We ran DFT (PBE) on the (11-20) SnSi2Ge3 surface in P3m1 (H-terminated 8.1 Å slab) and found that its ionization potential is 4.53 eV.

When the (010) In2AlP3 surface in Cc (film thickness 7.0 Å) is calculated with r2SCAN meta-GGA, the ionization potential is 5.59 eV.

We ran MACE-MPA-0 (machine-learned potential) on a 2D sheet of ScFeCl6 and found that its mean in-plane Young's modulus of the sheet is 19.40 N/m.

We ran rev-vdW-DF2 on TaPtSe4 in P-3m1 and found that its lattice constant a is 3.614 Å and its lattice constant c is 11.76 Å.

When VSi3C4 in P3m1 is calculated with HSE06 hybrid DFT, the largest spin moment on one atom is 0.807 μB.

When Mg3ZnGe4Te12 in Pm is calculated with DFT (PBE) (remark: doubtful: it includes the strain energy of another functional's geometry), the energy of formation is -0.22 eV per atom.

When HfCoNiSi2 in P4/nmm is calculated with DFT (PBEsol), the density of states within about 0.2 eV of the Fermi level is 0.527 states/eV per atom.

When the (100) WMoSi4 surface in C2/m (film thickness 3.9 Å) is calculated with DFT-LDA, the work function is 4.60 eV.

We ran r2SCAN meta-GGA on a neutral Te vacancy (site 3 of 3) in In4Te5S in Cm (30-atom cell, from the pure elements) and found that its defect formation energy is 1.04 eV.

When the (10-10) surface of wurtzite HgTe in P63mc (12.0 Å film) is calculated with revPBE, the theoretical band gap is 0.45 eV. As measured, bulk HgTe (zincblende, F-43m) has a band gap of 0.0 eV (298 K, zero-gap, direct).

We ran DFT-LDA on the (001) CuS2 surface in Pa-3 (film thickness 8.6 Å) and found that its work function is 5.38 eV.

When a 2D sheet of ZrSnSe4 in P2/m (1L nanosheet) is calculated with vdW-DF-cx, the work function is 5.92 eV.

We ran DFT (PBEsol) on Ta2NbN3 in P-62c (remark: without LO-TO splitting) and found that its top optical phonon is 687 cm⁻¹.

We ran r2SCAN meta-GGA on Mg3BeO4 in Cm (remark: doubtful: it includes the strain energy of another functional's geometry) and found that its energy of formation is -2.83 eV per atom.

We ran DFT (PBEsol) on NaLi5Cl4Br2 in C2/m and found that its theoretical band gap is 5.14 eV.

We ran DFT (PBEsol) on a neutral Al vacancy defect in Rh2CoNiAl4 in P4/mmm (periodic cell with 32 atoms) and found that its mean outward shift of the defect site's first shell of neighbours is 0.009 Å and its largest shift of a host atom is 0.079 Å.

We ran PET-MAD-S 1.6 (machine-learned potential) on substitutional Br on the Se site (site 2 of 4) in WHf3Se8 in Pmm2 (1 out of 16) (remark: doubtful: it includes the strain energy of another functional's geometry) and found that its substitution energy is -0.59 eV.

We ran r2SCAN meta-GGA on substitutional P on the As site in lautite (CuAsS) in Pnma (12.5% P-doped) and found that its lattice constant a is 11.31 Å, its lattice constant b is 3.747 Å, its lattice constant c is 5.389 Å, its mean distance from the doped site to its 4 nearest neighbours is 2.302 Å and its change in volume per atom is -1.223 %.

We ran DFT (PBE) on PbSi4Ge5 in I-4m2 and found that its lattice constant a is 4.054 Å, its lattice constant c is 29.05 Å, its density is 4.749 g/cm³, its mean distance to the nearest neighbour is 2.469 Å and its shortest distance between two atoms is 2.438 Å.

We ran DFT (PBEsol) on the (010) PdNi2 surface in Immm (film thickness 3.5 Å) and found that its work function is 5.05 eV.

When a 2D sheet of Pb3ICl5 is calculated with HSEsol (remark: doubtful), the electron affinity is 3.88 eV.

When the (10-10) wurtzite GaAs surface (film thickness 3.5 Å) is calculated with DFT (PBE) (remark: doubtful: it includes the strain energy of another functional's geometry), the surface energy is 0.39 J/m². When GaAs (F-43m) is measured, the surface energy is 0.76 J/m² ((110) face, fracture surface energy).

We ran DFT (PBEsol) on Pb5SnSe6 in C2/m and found that its lattice constant a is 7.425 Å, its lattice constant b is 12.86 Å, its lattice constant c is 7.427 Å, its density is 8.087 g/cm³, its mean distance to the nearest neighbour is 3.005 Å and its β of the conventional cell is 109.5 °.

When a 2D sheet of SrPb2Sn3O6 is calculated with BLYP (remark: doubtful), the ionization potential is 2.48 eV.